- monoclinic CsBS3O11 [P21/c]: DFT (r2SCAN) distance to the convex hull 0.0 meV/atom, E_coh per atom 4.59 eV/atom, ρ_calc 2.80 g cm⁻³
- rhombohedral CdAlSbPo [R3m]: r2SCAN+rVV10 distance to the convex hull 43 meV/atom, E_coh per atom 2.81 eV/atom, ρ_calc 5.92 g cm⁻³, formation energy with SOC -0.179 eV/atom